Crystal, Theory, Remark, Specific resistance [fΩ m²], Electron reflection coefficient R (mean) [%], Landauer conductance per unit cross-sectional area [×10¹⁵ S/m²]
the Σ57 (227)[1-10] symmetric tilt grain boundary in fcc Cu, LAK + Landauer transport, the same calculation in r2SCAN missed its lab check; a lower structure may exist, 0.0981, 9.99, 1.018
Σ25 (430)[001] symmetric tilt grain boundary in bcc Mo, LAK + Landauer transport, the same calculation in r2SCAN missed its lab check, 0.607, 40.8, 0.6719